DFT results

DFT (r2SCAN) predicts that TiWS3Te (No. 156) has a density of states within about 0.2 eV of the Fermi level of 0.416 states/eV per atom, a spin polarisation near the Fermi level of 59.80 % and a largest spin moment on one atom of 0.525 μB.

DFT (r2SCAN) predicts that TiTaVSi6 (No. 3) has a density of states within about 0.2 eV of the Fermi level of 0.279 states/eV per atom.

revPBE gives TiPdZn2 (No. 225) (under uniaxial strain of +2.4% in the [110] direction, other dimensions fixed) a density of states within about 0.2 eV of the Fermi level of 0.520 states/eV per atom and a mean Fermi velocity of 3.088 10⁵ m/s.

DFT (PBE) predicts that VWO5 (No. 107) (P = 7.5 GPa) has a density of states within about 0.2 eV of the Fermi level of 0.297 states/eV per atom.

DFT (PBEsol) gives AuBi3 (No. 123) (P = 2 GPa) a density of states within about 0.2 eV of the Fermi level of 0.459 states/eV per atom and a mean Fermi velocity of 11.04 10⁵ m/s.

DFT (PBEsol) predicts that Pb5SiC2 (No. 156) ((0001) plane strained biaxially by -0.75%) has a density of states within about 0.2 eV of the Fermi level of 0.476 states/eV per atom, an energy relative to the unstrained cell of 1.258 meV/atom and a mean in-plane stress, positive in tension of -1.049 GPa.

WC gives MgTe2 (No. 194) a density of states within about 0.2 eV of the Fermi level of 0.184 states/eV per atom.

WC gives CoTi (No. 221) a density of states within about 0.2 eV of the Fermi level of 1.089 states/eV per atom, a mean Fermi velocity of 3.198 10⁵ m/s, a spin polarisation near the Fermi level of 13.38 % and a largest spin moment on one atom of 0.688 μB.

DFT (r2SCAN) predicts that a sheet of NiBi2Te4 has a density of states within about 0.2 eV of the Fermi level of 0.836 states/eV per atom.

DFT (PBE) gives PbRuO3S (No. 38) a density of states within about 0.2 eV of the Fermi level of 0.587 states/eV per atom, a spin polarisation near the Fermi level of -11.32 % and a largest spin moment on one atom of 0.951 μB.

DFT (r2SCAN) gives RuRh2CoAl4 (No. 99) a density of states within about 0.2 eV of the Fermi level of 0.265 states/eV per atom.

AM05 predicts that HfHg2 (No. 227) has a density of states within about 0.2 eV of the Fermi level of 1.076 states/eV per atom.

DFT (PBEsol) gives gamma-PtBi2 ((0001) plane strained biaxially by -4.5%) (remark: doubtful) a density of states within about 0.2 eV of the Fermi level of 0.324 states/eV per atom and an energy relative to the unstrained cell of 39.59 meV/atom.

DFT (r2SCAN) predicts that Ca2TaSnO6 (No. 123) has a density of states within about 0.2 eV of the Fermi level of 0.389 states/eV per atom.

optB86b-vdW predicts that a sheet of TaMoS4 (isotropic in-plane strain of -0.8%) has a density of states within about 0.2 eV of the Fermi level of 0.473 states/eV per atom.

r2SCAN+D3(BJ) gives PbGeCS (P3m1) (remark: doubtful) a density of states within about 0.2 eV of the Fermi level of 0.067 states/eV per atom.